* amorphous InZnO_x (In/Zn = 1/3), In atom (neighbours O at 2.12, 2.16, 2.21 and 2.24 Å; nearest metal Zn at 3.02 Å; 1.76 Å from the defect) with the most spin in its sphere at an O vacancy (charge +1; the missing O was bonded to 2 In and 2 Zn; nearest metals In at 1.8 Å, Zn at 2.3 Å, In at 2.6 Å, Zn at 3.2 Å and Zn at 3.3 Å): r²SCAN (remark: not checked against measurements; a learned potential made the glass; it may ionize in a larger cell; this method's Ga and In couplings were 30 to 70% too small in two measured radicals; the isotropic part lacks core polarization; this form is never the stable one in HSE06) a_iso(¹¹⁵In) 3999 MHz, ¹¹⁵In A-tensor principal value (smallest by absolute value) 3914 MHz, ¹¹⁵In hyperfine coupling tensor principal component (intermediate in magnitude) 3918 MHz, principal value of A(¹¹⁵In) with the largest magnitude 4165 MHz
* a fault with a vector of about [0.66 -0.34 0.19], which began as the Al-rich antiphase boundary on (1 1 1) with displacement vector 1/2[1 -1 1] in CsCl-type RhAl: r²SCAN (remark: it slid to another displacement vector as it relaxed) circumradius of the largest empty Delaunay sphere through the nuclei 2.07 Å
* near-interfacial V_O defect containing 2 added H atoms, a-Al2O3 on a-InGa3Zn2O8, 5.2 Å from interface 1 on the amorphous Al2O3 side: TASK (remark: one site in one model; a metastable level in HSE06; the same calculation in HSE06 missed its lab check) thermodynamic transition level ε(+1/0) relative to the valence band maximum of amorphous InGa3Zn2O8 0.96 eV
* pair of neutral Be and Ca atoms in vacuum, Φ = V/VC, with VC the bare-nucleus Coulomb repulsion, lowest electronic state found: scalar-relativistic r²SCAN (remark: not checked against measurements) screening function at an interatomic distance of 2.2 Å 0.00121, screening function at an interatomic distance of 2.4 Å 0.000266, screening function at an interatomic distance of 2.6 Å -0.000147, screening function at an interatomic distance of 2.8 Å -0.000568
* alpha-quartz silica, interstitial Ag (Ag_i), charge +2, spin 1/2, about C2 symmetry, nucleus: O with 2 Si at 1.64 to 1.66 Å and 1 Ag at 2.41 Å, 2.41 Å from the atom with the most spin, mean of 2 alike: r²SCAN on HSE06 geometries (remark: in a test radical the isotropic part was over 25% off the all-electron value) isotropic part of the ¹⁷O hyperfine tensor -20.6 MHz, anisotropic ¹⁷O hyperfine coupling constant b (A∥ = a + 2b) -10.9 MHz
* the reaction IrCp(CO)2* + H* → Ir(CO)2* + CpH* on Ir(211): r²SCAN+rVV10//rev-vdW-DF2 (remark: the same calculation in rev-vdW-DF2 missed its lab check; a pose with a barely broken bond is lower; the saddle is only one stage's, and another may be higher; DFT didn't follow the whole path) activation energy Ea (reference: reactants adsorbed separately) 1.15 eV
* β-Si3N4 (space group P63/m), interstitial Fe, charge 0, spin 1, about S6 symmetry, nucleus: Si with 4 N at 1.73 to 1.74 Å, 4.53 Å from the atom with the most spin, mean of 6 alike: r²SCAN on HSE06 geometries (remark: the isotropic part lacks core polarization) ²⁹Si Fermi contact term 0.89 MHz, ²⁹Si dipolar hyperfine coupling T (A∥ = a_iso + 2T) -0.23 MHz
* In2O3 in the amorphous state, O atom (bonded to 4 In; 3.35 Å from the defect) at an O vacancy (charge 0; the missing O was bonded to 3 In; nearest metals In at 1.7 Å, In at 2.0 Å, In at 2.6 Å, In at 3.8 Å and In at 3.8 Å): r²SCAN (remark: not checked against measurements; a learned potential made the glass; it may ionize in a larger cell; with the core hole its sign may differ) initial-state O 1s core-level binding energy shift relative to the O average in the defect-free film 0.40 eV, initial-state O 1s core-level binding energy shift relative to the same atom in the defect-free structure 0.00 eV
* gas-phase dissociative ionization e⁻ + Ru(C6H6)(cod) → Ru(cod) + C6H6⁺ + 2 e⁻, cod: 1,5-cyclooctadiene: PBE0-D3(BJ)//ωB97X-D3(BJ) (remark: not checked against measurements) thermochemical reaction threshold ΔE(0 K) 11.45 eV
* Ru(0001) (clean surface), MoO2Cl2 adsorbed on a full inhibitor layer of trimethoxy(propyl)silane (bound by Si(nPr)(OMe)3 → SiC6H15O3* + ½ H2; 1.9 per nm²), less one molecule per cell,, supercell area of 1.57 nm²: r²SCAN+rVV10 d(Cl_ads–Ru_surf), shortest 2.51 Å, d(O_ads–Ru_surf), shortest 2.06 Å, d(Mo_ads–Ru_surf), shortest 2.50 Å, height of the precursor Mo atom above the topmost heavy atom of the undisturbed layer -3.1 Å, Bader charge of the adsorbate -1.14 e
* LuCu5 (space group F-43m), r2SCAN structure: r²SCAN + SOC + Boltzmann transport with a constant mean free path (remark: the same calculation in r2SCAN missed its lab check) ordinary RH (295 K, B → 0) 0.014 ×10⁻¹⁰ m³/C
* gas-phase ion-pair formation e⁻ + Rh(acac)(chd) → Rh(acac)⁻ + chd⁺ + e⁻, acac: acetylacetonato, chd: 1,3-cyclohexadiene: r²SCAN-D4//ωB97X-D3(BJ) (remark: not checked against measurements; the double hybrid and the other functionals disagree; a ground state's spin is unsure) thermochemical reaction threshold ΔE(0 K) 10.45 eV
* pair of neutral As and Sn atoms in vacuum, lowest electronic state found, relative to the separated-atom limit: scalar-relativistic PBE0 (remark: not checked against measurements) pair interaction energy at an interatomic distance of 1.3 Å 47.31 eV, pair interaction energy at an interatomic distance of 1.4 Å 30.34 eV, pair interaction energy at an interatomic distance of 1.5 Å 19.04 eV, pair interaction energy at an interatomic distance of 1.6 Å 11.40 eV, pair interaction energy at an interatomic distance of 1.8 Å 2.783 eV, pair interaction energy at an interatomic distance of 2 Å -0.898 eV
* fluorinated α-Al2O3(0001) with 15.3 F/nm², ligand transfer F* + Zn(CH3)2 → CH3* + ZnF(CH3), which hands CH3 to a top Al atom (originally bonded to 3 O and 3 F), cell area 1.37 nm²: HSE06-D3(BJ)//r²SCAN+rVV10 (remark: not checked against measurements; a surface atom is also pulled from its site; the product has a lower form) reaction energy ΔE = E(separated products) − E(separated reactants) 3.07 eV, energy of the desorbed gaseous product relative to its adsorbed state 1.91 eV
* monoclinic (P21/c) HfO2 with Mg on 3.12% of the cation sites and compensating vacancies on 1.56% of the O sites, clamped to the polar phase's (001) plane at +1% biaxial strain, in its own lowest orientation, one quasi-random Hf31MgO63 cell: r²SCAN+rVV10 average dynamical charge of Mg, Born (transverse) 2.27 e, average dynamical charge of Hf, Born (transverse) 5.09 e, average dynamical charge of O, Born (transverse) -2.54 e
* amorphous InGaZnO4 slab with an areal density of 6.9 OH per nm², etch step *In + *OH + HF(g) → *In-F + H2O(g) (HF turning OH into H2O, with its F going to In), cell area 1.16 nm²: RPBE//r²SCAN+rVV10 (remark: not checked against measurements; one patch of a glass that a learned potential made; the surface is metastable, as it has a lower form) initial-state adsorption energy E_ads (negative values indicate binding) -0.67 eV, reaction energy ΔE = E(separated products) − E(separated reactants) -0.63 eV, energy of the adsorbed product state with respect to the separated reactants -0.98 eV, energy of the desorbed gaseous product relative to its adsorbed state 0.34 eV
* wurtzite-structure Al0.75Sc0.25N with 6.25% cation-site occupancy by silicon and 2.08% charge-compensating metal-site vacancies, (0001)-oriented film at 0% biaxial strain, single Al32Sc12Si3N48 special quasirandom structure: r²SCAN+rVV10 volume per cation site 22.31 Å3, c/a 1.554, mean wurtzite u value 0.3927, (σxx + σyy)/2 with z along the plane normal, tensile positive 0.0 GPa
* SiI3OC(CH3)(CHC(CH3)(O)) adsorbate on the Si-terminated (111) surface of CoSi2: RPBE//rev-vdW-DF2 (remark: the same calculation in rev-vdW-DF2 missed its lab check; a lower, chelated state may have been missed) adsorbate binding energy (negative = attractive) 0.63 eV, formation energy relative to CH4(g), H2O(g), SiH4(g), HI(g) and H2(g) 5.07 eV
* Mo(110) (clean surface), reaction MoO2Cl2 → MoO2Cl* + Cl* at a full inhibitor layer of phenol (bound by phenol → C6H5O* + ½ H2; 2.6 per nm²), supercell area of 1.54 nm²: rev-vdW-DF2//r²SCAN+rVV10 (remark: not checked against measurements; from a constrained structure, not a true saddle) ETS − E(separated reactants) 0.29 eV, activation energy Ea referenced to the adsorbed state 0.91 eV
* Rh_3 on clean β-Mo2N(001), most stable cluster geometry obtained, surface reaction not included: r²SCAN+rVV10 (remark: this method missed its lab check; rests on an intact structure that is metastable against reacting with the surface; the slab's magnetism may be an artefact) Eb = [n E_adatom/slab − E_cluster/slab − (n − 1) E_slab]/n -0.09 eV, energy to remove one atom from the cluster as an isolated adatom 0.31 eV, E_f/atom, referenced to the bulk metal 0.74 eV, cohesive energy per atom of the adsorbed cluster, including its bonding to the surface, vs. free atoms (positive = bound) 5.05 eV
* zinc-blende Si0.5Ge0.5, interstitial H next to interstitial O (H_i–O_i), atomically ordered alloy, defect with charge q = +1: r²SCAN (remark: such values missed their lab check; one k-point can split like atoms by about 0.3 eV; the frozen core may make Si's shifts 10 to 20% too large) initial-state Si 2p core-level binding energy shift relative to the pristine crystal for an atom 3.9 Å from the defect center 0.32 eV
* gas-phase dissociative electron attachment e⁻ + SeCl(OMe) → Se(OMe)⁻ + Cl: r²SCAN-D4//ωB97X-D3(BJ) (remark: not checked against measurements) thermochemical reaction threshold ΔE(0 K) 0.93 eV
* trigonal LiYCu2P2 (space group No. 164), r2SCAN-optimized geometry: r²SCAN areal ballistic conductance for transport normal to the (0001) plane 0.0879 ×10¹⁵ S/m², areal ballistic conductance for transport normal to the (10-10) plane 0.0817 ×10¹⁵ S/m², areal ballistic conductance for transport normal to the (11-20) plane 0.0811 ×10¹⁵ S/m², areal ballistic conductance for transport normal to the (10-11) plane 0.0810 ×10¹⁵ S/m²
* free-standing Hf0.5Zr0.5O2 slab (parent phase: monoclinic P21/c, orientation: (111), cation layers: 5), Hf planes alternating with Zr planes, NH3 coverage: 1 per 49 Å² cell on each face: LDA on r²SCAN+rVV10 geometries (remark: not checked against measurements; sensitive to the arrangement of H) abs. face-to-face vacuum-level offset 0.01 eV